DFT results

Mg2YAu2 in I4/mmm, (100) surface, 6.1 Å film by HSE06 -> density of states within about 0.2 eV of the Fermi level 0.525 states/eV per atom
ZnRhSc₂(110) surface in Fm3̄m, 6.9-Å-thick slab by r2SCAN -> surface energy 1.4 J/m²
AlPd₅Mg₂ in Pbam by EAM (force field) (remark: doubtful: it relaxed to a cell whose proportions differ from the given one's by over 8%) -> lowest optical phonon at the zone centre (negative if imaginary) 39.66 cm⁻¹
MgSO₄(100) surface in I4̄, 5.2-Å-thick slab by HSEsol -> ionization potential 9.5 eV
Ta₃S₄ in P6₃/m by PET-MAD-S 1.6 (machine-learned potential) -> shear modulus (Hill average) 64.74 GPa, Young's modulus (Hill average) 159.4 GPa, elastic constant C11 166.5 GPa, elastic constant C12 52.40 GPa, elastic constant C13 62.18 GPa, elastic constant C33 211.2 GPa
rhombohedral MnCoLa₂O₆(112̄0) surface, 8.2-Å-thick slab by r2SCAN -> ionization potential 4.9 eV
Y5P4S, (100) film, about 9 Å thick ({310} on the underlying cubic axes), with La for the outermost Y by HSE03 -> work function 2.8 eV
Fe₂P(001) surface in Pnma, 12.9-Å-thick slab by PET-OMat-S (machine-learned potential) -> surface energy 2.1 J/m²
TiN3Cl3 in P-1, neutral Ti vacancy, 28-atom cell by HSE06+D3(BJ) -> calculated widest gap near the Fermi level 1.676 eV, calculated gap between filled and empty levels 1.052 eV, net spin moment of the cell 2 μB, largest spin moment on one atom 0.445 μB
Mg2HfPd9 in P4/mmm, neutral Pd vacancy (site 2 of 4), 48-atom cell, from the pure elements by PBEsol -> formation energy 1.5 eV
YLaO₄(010) surface in Cm, 7.9-Å-thick slab by r2SCAN -> mean distance to the nearest neighbour 1.980 Å, distance between the film's outermost nuclei 6.054 Å, shortest distance between two atoms 1.485 Å
NaH₃PNO₃ in P6₃, Cd on the Na site (Cd_Na), 1 of 6 replaced by HISS -> calculated widest gap near the Fermi level 4.794 eV, calculated gap between filled and empty levels 1.614 eV, net spin moment of the cell 1 μB, largest spin moment on one atom 0.378 μB